First-principles data

crystal & symmetry & case & method & remark & result \\
\hline
ilmenite-type LiNbO$_{3}$ & R-3 & substitutional In on the Nb site, 1/8 substitution & GGA-PBEsol & - & net spin magnetic moment per cell 2 μB; maximum local spin moment 0.349 μB \\
MgCrP2O7 & C2 & As substituting for P, 12.5% As & vdW-DF & - & net spin magnetic moment per cell 16 μB; maximum local spin moment 3.708 μB \\
triclinic CuO$_{4}$W & - & substitutional Rh on the Cu site, 1/4 substitution & r²SCAN0 & not the ground state & net spin magnetic moment per cell 2 μB; maximum local spin moment 0.835 μB \\
Cu$_{2}$GeTe$_{4}$Zn & I-4 & substitutional Cr on the Ge site, 1/4 substitution & GGA-PBEsol & - & net spin magnetic moment per cell 2.005 μB; maximum local spin moment 2.696 μB \\
Co4NiCu & P-6 & neutral Cu vacancy, 36-atom cell & mBEEF & doubtful & net spin magnetic moment per cell 48.67 μB \\
Y2In3Al3N8 & P-4 & neutral Y vacancy (site 2 of 2), 32-atom cell & LDA & - & net spin magnetic moment per cell 3 μB; maximum local spin moment 0.647 μB \\
Mn2Cl2BrI & Cm & neutral Cl vacancy (site 1 of 2), 24-atom cell & DD-RSH-CAM & - & net spin magnetic moment per cell 1 μB; maximum local spin moment 4.722 μB \\
K$_{4}$Ta$_{3}$NbO$_{12}$ (potassium tantalum niobium oxide) & Im-3m & neutral O vacancy (next to 2 Ta), 40 atoms/cell & N12 & - & net spin magnetic moment per cell 0.060 μB; maximum local spin moment 0.005 μB \\